{"compound": "bare WC(0001), ending in W versus amorphous HfO2 with 6.7 OH per nm²", "system": "initial uptake of tetrakis(dimethylamido)hafnium with no inhibitor, precursor gas at 10 Pa", "method": "transition-state theory on optB88-vdW//r²SCAN+rVV10 (no better than guessing on published processes)", "remark": "r2SCAN+rVV10 missed its lab check on sticking probabilities; first steps on ideal surfaces, not a film's selectivity; one patch of a glass that a learned potential made; this approach missed its lab check on selectivity; uptake on WC(0001) may be too high", "orders of magnitude in uptake-rate ratio, WC(0001) over HfO2, at 150 °C": 0.0, "orders of magnitude in uptake-rate ratio, WC(0001) over HfO2, at 250 °C": 0.0, "orders of magnitude in uptake-rate ratio, WC(0001) over HfO2, at 350 °C": 0.0}